DFT results

crystal & symmetry & theory & mean atomic volume [Å³ per atom] \\
\hline
In2GaAlSb3As & Pmm2 & PET-OMat-S (machine-learned potential) & 31.5 \\